Calculated properties

Crystal  Space group  Case  Method  Carbon–germanium bond distance in the defect center [Å]
alpha-aluminum(III) oxide  R$\bar{3}$c, No. 167  C–Ge complex (C$_{O}$–Ge$_{Al}$), defect charge 0, C1 point symmetry  HSE06 at r²SCAN's lattice  1.829